First-principles data

r2SCAN+rVV10 run on Rh₆Ni₅ in P1̄ finished: G = 115 GPa, Young's modulus = 298 GPa
r²SCAN run on AuMoTi₂ in Fm3̄m finished: G = 65 GPa, Young's modulus = 175 GPa
r2SCAN+rVV10 run on AlZr₂N MAX phase finished: G = 106 GPa, Young's modulus = 259 GPa
r2SCAN+rVV10 run on YLuO₃ in Pnma finished: G = 74 GPa, Young's modulus = 194 GPa
r²SCAN run on Al₂Fe₄C in I4₁/amd finished: G = 86 GPa, Young's modulus = 217 GPa
r2SCAN+U run on V₂SiO₄ in Fd3̄m finished: G = 109 GPa, Young's modulus = 278 GPa
r²SCAN run on ZnRu₂U in P4/mmm finished: G = 65 GPa, Young's modulus = 176 GPa
r2SCAN+rVV10 run on InNaCl₄ in C2/m finished: G = 9 GPa, Young's modulus = 24 GPa
r2SCAN+rVV10 run on Al₂LaSi₂ in P3̄m1 finished: G = 44 GPa, Young's modulus = 111 GPa
r²SCAN run on CuTa2Te4 in Pm finished: G = 34 GPa, Young's modulus = 87 GPa
r2SCAN+rVV10 run on Sc4SeS4 in C2/m finished: G = 51 GPa, Young's modulus = 124 GPa
r2SCAN+rVV10 run on NiGeSb in P2₁/c finished: G = 60 GPa, Young's modulus = 152 GPa